When NiCu2Hg in P4/mmm is calculated with PW91, the density of states within about 0.2 eV of the Fermi energy is 0.330 states/eV per atom and the average electron speed at the Fermi level is 5.100 10⁵ m/s.